Calculated properties

MnSi₃₅C₃₆ (P3m1, trigonal) / r²SCAN / bulk modulus: 225 GPa
HfNb7Si8O32 (I-42m) / r²SCAN (remark: the magnetic order is undecided) / net magnetic moment: 0.02 μB/atom
CaPr₂Te₄ (I-42d, tetragonal) / the study of doping limits (r²SCAN+rVV10, against HSE06's band edges) / n-type doping limit below the conduction-band bottom: -0.12 eV / p-type doping limit above the valence-band top: 0.96 eV
In2Se5 (C2/m) / HSE / calculated least direct gap: 1.77 eV / calculated band gap with spin-orbit coupling: 1.51 eV
TiZn(110) surface (Fd-3m, cubic) / r²SCAN / surface energy: 1.74 J/m2
HfZr3O (R-3) / r²SCAN / net magnetic moment: 0.00 μB/atom
Ag16Cd7TcSi8O32 (P1) / HSE / calculated least direct gap: 0.93 eV
MgZrN₂ (R-3m, rhombohedral) / HSE / volume: 11.4 Å³/atom
Cu₂ZnSiTe₄ (I-4, tetragonal) / DD-r²SCANH with spin-orbit coupling / excess of the least direct gap over the band gap by DD-r2SCANH: 0.19 eV
K3SbSe4 (R3c) / HSE / calculated band gap: 2.39 eV
MgZnSeS (P3m1, trigonal) / r²SCANh / net magnetic moment: 0.00 μB/atom
Cu₂InAlSe₃S(01-1) surface (P1, triclinic) / r²SCAN / surface energy: 0.45 J/m2